niobium mononitride (NbN) (P$\bar{6}$m2, No. 187), C at a vacancy trap on the N sublattice, C next to 6 Nb and 2 N, including the vacancy's formation, C taken from diamond, removed N referred to the pure element by r2SCAN meta-GGA (remark: not checked against measurements) => dissolution energy neglecting zero-point vibrations 1.79 eV
platinum interstitial in amorphous HfO$_{2}$, charge 0, mean over cells' lowest sites by r2SCAN+rVV10 on r2SCAN geometries (remark: not checked against measurements; a learned potential made the glass; the glass settled further in some cells) => solution energy with bulk platinum as the reference state 1.93 eV, E$_{sol}$ (ref. free Pt atom) -4.18 eV
tungsten semicarbide (W$_{2}$C) (P$\bar{3}$1m, No. 162), Ca$_\text{W}$ by RPBE on r2SCAN geometries (remark: not checked against measurements) => dissolution energy of Ca with elemental bulk Ca and W as reference states 1.29 eV
tantalum mononitride (TaN) (P$\bar{6}$m2, No. 187), Sc$_\text{Ta}$, rich limits set by the pure elements or spontaneous vacancies, ignoring other compounds by RPBE on r2SCAN geometries (remark: not checked against measurements) => heat of solution of bulk scandium at the Ta-rich limit -0.12 eV, heat of solution of bulk scandium at the N-rich limit -2.01 eV